formula; symmetry; case; method; remark; result
cubic MoMnRuZn; No. 216; fixed MoMnFeZn cell; rVV10; -; "density of states within about 0.2 eV of the Fermi level 0.841 states/eV per atom; mean Fermi velocity 2.536 10⁵ m/s; spin polarisation near the Fermi level -60.08 %; largest spin moment on one atom 0.727 μB"
orthorhombic Sr3NbN3; No. 63; -; hybrid DFT (HSE06); -; calculated band gap 1.56 eV
triclinic CuMoSe4; No. 1; P1 configuration, 50% heteroatomic pairs; DFT (PBEsol); -; formation energy -0.20 eV/atom
InCoGaF6; C2; -; AM05; -; largest spin moment on one atom 2.631 μB
orthorhombic Ba3Zn2Ge2; No. 71; -; PET-MAD-S 1.6 (machine-learned potential); -; lowest optical phonon at the zone centre (negative if imaginary) 48.40 cm⁻¹
tetragonal Al3BiTe2; No. 139; fixed In3BiTe2 cell; DFT (r2SCAN); -; density of states within about 0.2 eV of the Fermi level 0.385 states/eV per atom
tetragonal ordered Hg0.25Zn0.75Se; No. 115; -; DFT (PBEsol); -; calculated smallest direct gap 0.448 eV
triclinic ordered PtS1.5Te0.5; No. 2; -; HSE06+D3(BJ); doubtful: it includes the strain energy of another functional's geometry; energy relative to the Pm order 8.522 meV/atom
rhombohedral InGa4N2As3; No. 160; -; PET-OMat-S (machine-learned potential); -; bulk modulus 70 GPa
trigonal BaYCu2Pb2; No. 164; -; DFT (PBEsol); -; volume 25.5 Å³/atom
hexagonal Hf3CdC2; No. 194; -; BEEF-vdW; -; volume 16.1 Å³/atom
Sc4AuAg2Al; R-3m; -; hybrid DFT (HSE06); -; "density of states within about 0.2 eV of the Fermi level 0.555 states/eV per atom; shear modulus (Hill average) 41.16 GPa; Young's modulus (Hill average) 107.3 GPa; elastic constant C11 158.5 GPa; elastic constant C12 65.45 GPa; elastic constant C13 48.07 GPa"